First-principles data

Calculations on Ag1 F6 Hg1 [No. 2] with r²SCAN yield a K<sub>0</sub> of 17 GPa.
With r2SCAN+rVV10, we obtain for Bi2 Ir1 [No. 58] a K<sub>0</sub> of 106 GPa.
With r2SCAN+rVV10, we obtain for Cs1 Sb1 Se2 [No. 14] a K<sub>0</sub> of 19 GPa.
Calculations on spinel ZnIn<sub>2</sub>O<sub>4</sub> [No. 227] with r²SCAN yield a K<sub>0</sub> of 157 GPa.
Calculations on Ba3 C3 Co1 N3 [No. 176] with r²SCAN yield a K<sub>0</sub> of 56 GPa.
With r²SCAN, we obtain for N6 Y5 Zr1 [No. 12] a K<sub>0</sub> of 184 GPa.
Calculations on LiNiVO4 [P4122] with r2SCAN+U yield a K<sub>0</sub> of 135 GPa.
Calculations on O9 Sc4 Sr3 [No. 146] with r²SCAN yield a K<sub>0</sub> of 133 GPa.
Calculations on N1 Sc3 Zn3 [No. 227] with r²SCAN yield a K<sub>0</sub> of 112 GPa.
Calculations on As2 Ge1 Te4 [No. 166] with r²SCAN yield a K<sub>0</sub> of 27 GPa.
With r²SCAN, we obtain for Al1 Ca1 Ge1 H1 [No. 186] a K<sub>0</sub> of 57 GPa.
With r²SCAN, we obtain for Ga1 Mg3 Ni2 [No. 227] a K<sub>0</sub> of 87 GPa.